Computed values

Ga3NAs2 in #119 ((001) in-plane biaxial strain of +0.8%) was studied in DFT-LDA, where its strain energy equals 1.045 meV per atom and its ⟨σ_∥⟩ (tension positive) equals 1.193 GPa. Y2Pd2O5 in P42/m was studied in GGA-PBEsol, where its lowest optical phonon frequency at Γ (imaginary shown as negative) equals 113.5 cm⁻¹. Within rev-vdW-DF2, PoBiBr in #156 (+1% [11-20] uniaxial strain) is found to have a calculated band gap of 0.61 eV. Within WC, a sheet of BiOI is found to have a calculated band gap of 1.45 eV. BeSn2ZnTe4 in C2/m was studied in GGA-PBEsol, where its formation energy per atom equals -0.13 eV/atom. HgCd3S4 in #160 was studied in HSE, where its calculated lowest direct band-gap energy E_dir equals 1.473 eV and its median optical transition energy E_med equals 6.490 eV. Pb2AuPt in #166 was studied in SCAN+rVV10, where its V/N equals 23.4 Å^3/atom. CrAs2Se6 in R3 (+1.6% biaxial strain in the (0001) plane) was studied in rev-vdW-DF2, where its V/N equals 26.5 Å^3/atom.